First-principles data

Within r²SCAN, a (110)-oriented surface of ScCo [Pm-3m] (10.9 Å thick film) is found to have a specific surface energy of 1.83 J/m^2.
The neutral point defect Va_Sn (next to 2 Ge and 2 Sn) in Sn3Ge7Si2 [C2] (36 atoms per supercell, pure elements as reference) was studied in PBEsol, where its ΔEf equals 1.20 eV.
Nb6AsPS12 [Pm] was studied in r²SCAN, where its average distance between As and its 3 nearest neighbours equals 2.343 Å and its average distance between P and its 3 nearest neighbours equals 2.185 Å.
A (010)-oriented surface of CaMgNi2In4 [Amm2] (8.4 Å thick film) was studied in r²SCAN, where its calculated energy gap equals 0.00 eV.
Pt substituting for Rh in KSrRhH6 [F-43m] (1 in 8) was studied in PBEsol (remark: doubtful: the moment doesn't fit the electron count, so bands are partly filled on this k-mesh), where its total magnetization of the cell equals 0.778 μB and its highest spin moment of any atom equals 0.050 μB.
The point defect Hg_Ag in chlorargyrite (silver(I) chloride) (on 1 of 16 sublattice sites) was studied in r²SCAN, where its lattice parameter along the a axis equals 5.573 Å, its ⟨dNN⟩ (dopant site, 6-fold coordination) equals 2.942 Å and its relative change in mean atomic volume equals 1.544 %.
The point defect Nb_Hf in HfGaF5 [C2/c] (on 1 of 4 sublattice sites) was studied in r²SCAN, where its total magnetization of the cell equals 1 μB.
Within PBEsol, La2AgP2O [C2/m] is found to have a formation energy from the elements of -1.73 eV per atom.
Within r²SCAN, the (11-20) surface of MgYPt4Al2 [R-3m] (10.7 Å film) is found to have a N(E) within ~0.2 eV of EF of 0.403 states/eV per atom.
Sn substituting for Ge (site 1 of 2) in Si4CGe3 [P-4m2] (1 in 12) was studied in r2SCAN+SOC, where its N(E) within ~0.4 eV of EF equals 0.082 states/eV per atom.
The point defect W_Hf in Mg2HfIn [P4/mmm] (on 1 of 8 sublattice sites) was studied in PBEsol, where its N(E) within ~0.4 eV of EF equals 0.438 states/eV per atom.
Within HSE06, a (10-10)-oriented surface of LaIrSb [P-62m] (12.9 Å thick film) is found to have a N(E) within ~0.2 eV of EF of 0.393 states/eV per atom.